Computed values

compound & symmetry & case & functional & remark & result \\
\hline
Li3InAl2Se6 & I-4 & - & MACE-MPA-0 (machine-learned potential) & - & shear modulus (Hill average) 17.42 GPa; Young's modulus (Hill average) 44.43 GPa; elastic constant C11 45.85 GPa; elastic constant C12 20.42 GPa; elastic constant C13 29.12 GPa; elastic constant C33 51.17 GPa \\
orthorhombic Sc$_3$InN$_4$ & Cmmm, #65 & under biaxial strain of +1.5% in the (001) plane & HSE06 hybrid DFT & - & calculated smallest direct gap 1.818 eV \\
orthorhombic V$_5$Pd & Cmmm, #65 & - & r2SCAN meta-GGA & - & longest distance from V to its first shell of neighbours 3.081 Å \\
orthorhombic SrCu & Cmcm, #63 & - & BEEF-vdW & - & volume 29.4 Å³/atom \\
LiScSn2O6 & R3 & - & r2SCAN meta-GGA & without LO-TO splitting & highest zone-center phonon 702 cm-1 \\
monoclinic aluminum orthotantalate & P2/c, #13 & - & r2SCAN meta-GGA & - & elastic Debye temperature 598.9 K \\
Hf3ScAg4 & I4mm & - & DFT (PBEsol) & - & volume 18.9 Å³/atom \\
NaIBr2 & P63/mmc & - & HISS & - & bulk modulus 12 GPa \\
orthorhombic Mg$_3$Ni$_5$PdSb$_3$ & Imm2, #44 & - & MACE-MPA-0 (machine-learned potential) & - & formation energy -0.29 eV/atom \\
GaAl2As3 & I-4m2 & at 1 GPa & r2SCAN meta-GGA & - & volume 22.5 Å³/atom \\
BaPbC4N4S4 & C2 & - & DFT (PBEsol) & - & calculated band gap 2.84 eV \\
trigonal LuAu$_2$AgGa$_2$ & P$\bar{3}$m1, #164 & - & MACE-MPA-0 (machine-learned potential) & - & shear modulus (Hill average) 24.13 GPa; Young's modulus (Hill average) 66.23 GPa; elastic constant C11 145.2 GPa; elastic constant C12 84.19 GPa; elastic constant C13 58.34 GPa; elastic constant C33 105.8 GPa \\